First-principles data

Compound	Space group	System	Functional	Remark	Result
Ba4GeP	Fddd, no. 70	Sb_{Ge} defect, 1 out of 4	r2SCAN	-	near-Fermi-level density of states (DOS, window half-width ≈ 0.4 eV) 0.551 states/eV per atom
Ba7In3O2	P2/m	Y substituting for Ba (site 3 of 4), 1 in 14	vdW-DF-C09	-	near-Fermi-level density of states (DOS, window half-width ≈ 0.4 eV) 0.511 states/eV per atom
Sc5ZrIn4	P4/mmm, no. 123	Vac_{Sc}^× defect (site 2 of 3), 40-atom supercell	PBEsol	-	near-Fermi-level density of states (DOS, window half-width ≈ 0.4 eV) 0.850 states/eV per atom
Hf4SiC2	P21/m	neutral Si vacancy, 28-atom cell	PBEsol	-	near-Fermi-level density of states (DOS, window half-width ≈ 0.4 eV) 0.479 states/eV per atom
Ag6InSb	P4/mmm, no. 123	Vac_{Sb}^× defect, 32-atom supercell	rMS-RPBEl	-	near-Fermi-level density of states (DOS, window half-width ≈ 0.4 eV) 0.273 states/eV per atom
IrNi2	I4/mmm, no. 139	Pt_{Ir} defect, with 11.1% platinum	HSE06	-	near-Fermi-level density of states (DOS, window half-width ≈ 0.4 eV) 0.904 states/eV per atom
RhCo4Ga5	P4/mmm, no. 123	Vac_{Ga}^× defect (site 3 of 3), 40-atom supercell	PBEsol	-	near-Fermi-level density of states (DOS, window half-width ≈ 0.4 eV) 0.512 states/eV per atom; spin polarisation of the electronic states near the Fermi level 0.98 %; max. atomic spin moment ms 0.164 μ_B
Sc5BiTe4	Immm, no. 71	Bi_{Sc}^× defect (site 2 of 3), 30-atom supercell	PBEsol	-	near-Fermi-level density of states (DOS, window half-width ≈ 0.4 eV) 0.670 states/eV per atom
TiRhAs	Pnma, no. 62	Hf_{Ti} defect, 1 out of 8	HSE06	doubtful: the average over energy may be far from the value at the Fermi level itself, and can even change the other way	near-Fermi-level density of states (DOS, window half-width ≈ 0.4 eV) 0.213 states/eV per atom
CoNi2Cu5	Pm	-	PBEsol	-	near-Fermi-level density of states (DOS, window half-width ≈ 0.4 eV) 0.829 states/eV per atom; spin polarisation of the electronic states near the Fermi level -45.82 %; max. atomic spin moment ms 1.630 μ_B
Ta3W2Mo3P8	Pm, no. 6	-	HSEsol	-	near-Fermi-level density of states (DOS, window half-width ≈ 0.4 eV) 0.331 states/eV per atom
V4MoCr3	Pmmm	neutral Cr-on-Mo antisite, 32-atom cell	r2SCAN	-	near-Fermi-level density of states (DOS, window half-width ≈ 0.4 eV) 0.993 states/eV per atom
Y5Zr3N8	R-3m, no. 166	Vac_{N}^× defect (next to 4 Y and 2 Zr), 32-atom supercell	mBEEF	-	near-Fermi-level density of states (DOS, window half-width ≈ 0.4 eV) 0.234 states/eV per atom
HfZrSbAs	P63mc, no. 186	Ta_{Zr} defect, 1 out of 8	PBEsol	-	near-Fermi-level density of states (DOS, window half-width ≈ 0.4 eV) 0.287 states/eV per atom
Zr3CoSi3	C2/m	Mo substituting for Zr (7-fold site), 1 in 18	PBEsol	-	near-Fermi-level density of states (DOS, window half-width ≈ 0.4 eV) 0.555 states/eV per atom
Hf4ZnAlN2	P-6m2, no. 187	-	r²SCAN+SOC	-	near-Fermi-level density of states (DOS, window half-width ≈ 0.4 eV) 0.295 states/eV per atom